DFT results

1. WMoSi4(110) surface (Cmme), 3.9 Å thick: DFT-PBEsol mean distance to the nearest neighbour 2.402 Å, distance between the film's outermost nuclei 3.847 Å, shortest distance between two atoms 2.345 Å
2. Ba2CaHf2ZrO9 (Amm2): DFT-PBE electron effective mass 0.58 electron masses
3. germanium(001) surface, 14.4 Å layer with hydrogen surface passivation: hybrid DFT (HSE06) ionization energy 4.9 eV
4. δ-hafnium(III) nitride, neutral Hf vacancy (V_Hf), Hf-rich case, periodic cell with 54 atoms: DFT (r2SCAN) (remark: doubtful) formation energy 1.4 eV
5. common salt(110) surface, 6.0 Å thick: PBE+D3 ionization energy 6.1 eV; vs measured: NaCl (Fm-3m): ionisation energy = 8.54 eV (photoelectric threshold)
6. YScInN3(11-20) surface (P3m1), 10.1 Å thick: PET-OMAD-S (machine-learned potential) surface energy 2.0 J/m²
7. In2S2Se(100) surface (C2), 19.8 Å thick: PBEsol+D3(BJ) electron affinity 5.5 eV
8. HfP (Fm-3m), (001) surface, 7.9 Å film: DFT-PBE density of states within about 0.2 eV of the Fermi level 0.448 states/eV per atom
9. baddeleyite-type hafnium(IV) oxide(001) surface, 10.3 Å thick: DFT-PBE ionization energy 7.1 eV
10. YIn2GaO6 (R3): DFT-PBE lattice constant a 5.498 Å, lattice constant c 14.55 Å
11. Bi3SbSe3Te3 (P1), Ti on the Bi site (Ti_Bi) (site 1 of 3), 1 out of 9: SevenNet-0+D3(BJ) (machine-learned potential) substitution energy -1.6 eV
12. B3N2P (P3m1), Ge on the P site (Ge_P), 1 out of 4: DFT-PBEsol substitution energy 2.0 eV